Computed values

TaWTe4, two-dimensional crystal by RPBE (remark: doubtful: it includes the strain energy of another functional's geometry) => formation enthalpy -0.16 eV per atom
InB2N3 (Fmm2) by MACE-MPA-0 (machine-learned potential) (remark: doubtful: it includes the strain energy of another functional's geometry) => formation enthalpy -0.52 eV per atom
GeSe (germanium monoselenide) (Ibam) by rev-vdW-DF2 => formation enthalpy -0.15 eV per atom; vs experiment: GeSe (Pnma): formation enthalpy = -50.3 kJ/mol, or -0.26066 eV/atom (298.15 K)
Cu2CdSiO4 (P-3m1) by PBE+D3(BJ) => formation enthalpy -0.89 eV per atom
Pb2ZrTiO6 (lead zirconate titanate 50/50) (I4mm) by DFT (LDA) => formation enthalpy -2.82 eV per atom
TlKPb2I6 (P4/mmm) by DFT-PBE => formation enthalpy -0.87 eV per atom
WMoSe2Te2 (P3m1) by DFT (r2SCAN) (remark: doubtful: it includes the strain energy of another functional's geometry) => formation enthalpy -0.39 eV per atom
Sc4In3N7 (R-3m), R-3m order with 14% unlike pairs by PET-OMAD-S (machine-learned potential) => formation enthalpy -1.12 eV per atom
Lu2NiSiS6 (P4/mmm) by DFT (r2SCAN) => formation enthalpy -0.83 eV per atom
ordered CdS0.25Se0.75 (Pm) by DFT-PBE => formation enthalpy -0.62 eV per atom
NbReS2Se2 (P-6m2) by r2SCAN+D3(BJ) => formation enthalpy -0.68 eV per atom
SnGe2C3 (Cc), Cc order by PET-MAD-S 1.6 (machine-learned potential) => formation enthalpy 0.51 eV per atom
Zn4SSeTe2 (R3m) by PET-OMAD-S (machine-learned potential) => formation enthalpy -0.53 eV per atom
corundum-type dimanganese trioxide (R-3c) by DFT-PBEsol (remark: not the ground state) => formation enthalpy -1.66 eV per atom; vs experiment: Mn2O3 (cubic, Ia-3): formation enthalpy = -959 kJ/mol
InScAl2N4 (P3m1) by PET-MAD-S 1.6 (machine-learned potential) => formation enthalpy -1.23 eV per atom
Ag2CuSn3 (P63/mmc) by rev-vdW-DF2 (remark: doubtful: it includes the strain energy of another functional's geometry) => formation enthalpy 0.07 eV per atom